compound & case & method & remark & electron Fermi energy (E$_F$ − E$_c$) from the unperturbed host band structure at the same carrier concentration [eV] & D(E$_F$) for rigid bands of the pure host at matched electron density [per eV per cm³] \\
\hline
Si3Ge (P-4m2) with P on 0.694% of the Si sites (2.5×10²⁰ cm⁻³) & ordered alloy, periodic array of neutral dopants, site beside 4 Si, at the undoped r2SCAN lattice, site symmetry -42m, no spin-orbit coupling & r2SCAN meta-GGA & not checked against measurements; another form is close in energy, and other methods may prefer it & 0.253 & 2.5e+21 \\